Computed values

Formula  Symmetry  Theory  Result
NaLiIrCl6  P-31c  r²SCAN  number of 5d electrons per iridium atom in filled states 7.1; mean energy of the filled iridium 5d states measured from the Fermi level -3.07 eV; number of 3p electrons per chlorine atom in filled states 5.4; mean energy of the filled chlorine 3p states measured from the Fermi level -2.62 eV
Cu1 Sc1 Se3 Sn1  C2/m  r²SCAN  electric field gradient V_zz at Cu -1.30 ×10²¹ V/m²; Cu quadrupolar asymmetry parameter η_Q 0.99; magnitude of the Cu quadrupole coupling constant 6.89 MHz; highest nuclear quadrupole resonance frequency of copper 3.97 MHz; electric field gradient V_zz at Sc 1.03 ×10²¹ V/m²; Sc quadrupolar asymmetry parameter η_Q 0.47
Cd1 Cu2 Se2 Si1 Te2  Fmm2  HSE  calculated bandgap energy 1.18 eV
Pa1 Rh1 Te2  P2_1/m  r2SCAN+rVV10  mean energy of the filled tellurium 5s states measured from the valence band edge -11.14 eV; number of 5p electrons per tellurium atom in filled states 4.1; mean energy of the filled tellurium 5p states measured from the valence band edge -2.69 eV
Cu1 Nb1 Pt1  P-6m2  r²SCAN  bare conduction-electron plasma energy E_p 6.18 eV; smallest principal value of unscreened ħω_p 5.67 eV; energy of the lowest plasmon mode 13.23 eV; solar energy absorption of an opaque layer 40 %; luminous transmittance of a 10 nm thick film 20 %; width of the energy range where the principal components of Re ε differ in sign 0.00 eV
CoTaTe2  P3m1  r2SCAN+rVV10  magnitude of the Ta quadrupole coupling constant 803 MHz; highest nuclear quadrupole resonance frequency of tantalum 172 MHz
Co1 Ni2 Pt1  I-4m2  r²SCAN  spectral reflectance R(λ) at 450 nm 67 %; spectral reflectance R(λ) at 550 nm 68 %; spectral reflectance R(λ) at 633 nm 67 %; spectral reflectance R(λ) at 650 nm 67 %
Co2 Ge1 P1  P2_1/c  r²SCAN  ε_2^inter(3 eV) 13; ε_2^inter(5 eV) 16
Ge1 Nb1 Ti1  I4/mmm  r²SCAN  electric field gradient V_zz at Ti -4.33 ×10²¹ V/m²; Ti quadrupolar asymmetry parameter η_Q 0.00; magnitude of the Ti quadrupole coupling constant 25.9 MHz; highest nuclear quadrupole resonance frequency of titanium 5.54 MHz; electric field gradient V_zz at Nb -2.80 ×10²¹ V/m²; Nb quadrupolar asymmetry parameter η_Q 0.66
Cu2 Sn2 Sr1  I4/mmm  r²SCAN  Drude plasma frequency 5.69 eV; Fermi-surface rms average of v_F 9.41 ×10⁵ m/s; resistivity–mean free path product (ρλ) 14.6 ×10⁻¹⁶ Ω m²; ω_p,min 5.26 eV; Drude plasma energy (maximum over directions) 6.45 eV; product of bulk resistivity and mean free path (ρ_0λ) along the optimal axis 12.5 ×10⁻¹⁶ Ω m²
Fe1 H1 Li2 O8 P2  P2_1  r2SCAN+U  volume 10.0 Å³ per atom
Rb2Ga2Sb2O7  P-3m1  r²SCAN  calculated minimum vertical band gap in the presence of SOC 3.93 eV